Q: What does r²SCAN give for HfFeZn11 in C2/m, #12?
A: The sizes of spin moments (with spin-orbit coupling, Fe) is 2.52 μB.

Q: What does r²SCAN give for LaMgZn5 in Pnma, #62?
A: The field gradient Vzz (La) is -2.25 ×10²¹ V/m², the field gradient's asymmetry (La) is 0.48, the quadrupole coupling size (La) is 11.2 MHz, the highest NQR line (La) is 2.34 MHz, the field gradient Vzz (Mg) is -0.22 ×10²¹ V/m² and the field gradient's asymmetry (Mg) is 0.55.

Q: What does r²SCAN give for CaCu9In2 in R-3m?
A: The states at the Fermi level per eV per atom of its element (Ca 3d) is 0.33, the states at the Fermi level per eV per atom of its element (Cu 3d) is 0.087, the states at the Fermi level per eV per atom of its element (In 5s) is 0.077 and the states at the Fermi level per eV per atom of its element (In 5p) is 0.54.

Q: What does r²SCAN give for NiAuZn6 in P4/mmm, #123?
A: The interband ε2 (0.5 eV) is 67, the interband ε2 (0.75 eV) is 17, the interband ε2 (1 eV) is 9.0, the interband ε2 (1.25 eV) is 13, the interband ε2 (1.5 eV) is 20 and the interband ε2 (2 eV) is 20.

Q: What does HSE06 give for Nd5Co2O12 in P1 (remark: 4f levels left out)?
A: The computed band gap is 1.9 eV.

Task: estimate the r2SCAN+rVV10 result for Rb2TlAgBr4 in Cmcm.
Answer: band centre from the valence band top (filled shells, Ag 4d) -2.00 eV, electrons per atom (filled shells, Br 4p) 5.6 and band centre from the valence band top (filled shells, Br 4p) -1.21 eV

Task: estimate the r2SCAN+rVV10 shifted to the HSE06 gap result for hexagonal antiperovskite Ba3SbN.
Answer: refractive index at long wavelengths 2.93, electronic permittivity 8.56, refractive index at 589 nm 3.63, birefringence at long wavelengths 0.077, birefringence at 589 nm 0.038 and onset of direct absorption at 1 per μm 1.67 eV

Q: What does r²SCAN give for CsGdZnO3 in Cmcm?
A: The energy above hull is 22 meV/atom, the cohesive energy is 4.85 eV/atom and the density is 6.01 g/cm³.

Task: estimate the r2SCAN shifted to the HSE06 gap result for CoGaCr4S8 in F-43m, #216.
Answer: refractive index at long wavelengths 3.39, electronic permittivity 11.5, refractive index at 589 nm 2.99, onset of direct absorption at 1 per μm 0.80 eV, computed onset above band gap 0.00 eV and onset of direct absorption at 10 per μm 1.51 eV

Q: What does HSE06 give for ZrNbO4 in I4_1md, #109?
A: The computed band gap is 0.8 eV.

Task: estimate the r²SCAN result for Mg4HfPt5 in P4/mmm, #123.
Answer: mean Bader charge (Mg) 1.63 e, mean Bader charge (Hf) 1.88 e and mean Bader charge (Pt) -1.68 e

Task: estimate the r²SCAN result for FeCo6Pt in C2/m.
Answer: states at Fermi level with spin-orbit coupling 0.80 per eV per atom and cohesive energy with spin-orbit coupling 4.71 eV/atom